{"formula": "Ge(111), with one H on each top Ge atom", "case": "etch step (*Ge)GeH2Cl + HCl(g) → *GeH + GeH2Cl2(g) (HCl breaking the last Ge-Ge back bond), 1.25 nm² cell", "xc": "RPBE//r2SCAN+rVV10", "remark": "r2SCAN+rVV10 missed its lab check on barriers", "activation energy from the adsorbed state [eV]": 1.90, "ΔE_TS vs. isolated reactants [eV]": 1.90, "reverse barrier from the adsorbed products [eV]": 2.09}
{"formula": "hydroxylated HfO₂(1̄11) of the monoclinic phase, with 2.3 terminal and 2.3 bridging OH groups per nm²", "case": "reaction O-H* + BH3 → O-BH2* + H2 (first ligand exchange), slab area 1.31 nm² per cell", "xc": "r2SCAN+rVV10", "remark": "this method missed its lab check on barriers; other bonds change too", "activation energy from the adsorbed state [eV]": 0.80, "ΔE_TS (vs. separated reactants) [eV]": -1.23, "reverse barrier from the adsorbed products [eV]": 1.19}
{"formula": "bare rutile GeO2(110)", "case": "etch step Br2(g) → Br (on 1 Ge) + Br (on 1 O) (Br2 breaking its Br-Br bond), 1.07 nm² cell", "xc": "rev-vdW-DF2//r2SCAN+rVV10", "remark": "not checked against measurements; may be too low, as electrons may enter the slab's coarsely sampled conduction band; sensitive to the slab's thickness", "activation energy from the adsorbed state [eV]": 1.07, "ΔE_TS vs. isolated reactants [eV]": 0.37, "backward barrier [eV]": 0.68, "overall forward barrier (maximum energy rise between any two states in reaction order) [eV]": 1.07}
{"formula": "otherwise clean GaSb(110)", "case": "reaction H* + H* → H2(g) (recombinative desorption) at two top atoms that face each other across a trough (Ga-H and Sb-H), 1.58 nm² cell", "xc": "HSE06-D3(BJ)//r2SCAN+rVV10", "remark": "r2SCAN+rVV10 missed its lab check on barriers", "activation barrier [eV]": 0.72, "reverse barrier from the adsorbed products [eV]": 1.16}